DFT results

Task: estimate the DFT-LDA result for ordered Cd0.25Zn0.5Hg0.25S0.25Te0.75 (space group #38).
Answer: mixing energy relative to CdHg3STe3 and CdZn3STe3 in the Amm2 structure 10.29 meV per atom